Calculated properties

r2SCAN gives SrLi2Cu in Cmcm a volume of 24 Å³/atom.
PBEsol predicts that CaHOBr in P63mc has a calculated smallest direct gap of 4.429 eV.
r²SCAN+rVV10 gives V3Fe in Pm-3n a calculated band gap of 0.0 eV.
PBEsol gives Nb2WCo5 in Imm2 a volume of 12 Å³/atom.
r2SCAN predicts that Sb2AsTe in P2/m (P2/m order with 67% unlike pairs) (remark: doubtful) has a volume of 28 Å³/atom.
r2SCAN gives Cd2InTaO6 in R3 an electron effective mass of 0.31 m_e.
HSE06+D3 predicts that As4Te5 in P21/m has a lattice constant a of 8.011 Å, a lattice constant b of 8.812 Å, a lattice constant c of 8.687 Å, a density of 5.194 g/cm³, a mean distance to the nearest neighbour of 2.570 Å and a β of the conventional cell of 102.1 °.
SevenNet-0 (machine-learned potential) predicts that GaAl4B3Sb8 in Cm (remark: without LO-TO splitting) has a highest zone-center phonon of 496 cm-1.